ordered Mg<sub>0.5</sub>Zn<sub>0.5</sub>Cl<sub>2</sub> (C2/m, no. 12), 2D slab, 2 ML by PBE+D3(BJ) -> E<sub>vac</sub> − E<sub>VBM</sub> 7.87 eV
NbSe<sub>2</sub>Br<sub>2</sub> (P-1, no. 2), 2D slab, 2 ML by hybrid DFT (HSE06) -> E<sub>vac</sub> − E<sub>VBM</sub> 5.76 eV
(010)-oriented NbVO<sub>5</sub> surface (Cm, no. 8), d<sub>slab</sub> = 7.5 Å by SCAN -> E<sub>vac</sub> − E<sub>VBM</sub> 7.38 eV
(11-20)-oriented ordered Cd<sub>0.5</sub>Mg<sub>0.5</sub>S surface (P3m1, no. 156), d<sub>slab</sub> = 8.2 Å by DFT-PBEsol -> E<sub>vac</sub> − E<sub>VBM</sub> 6.37 eV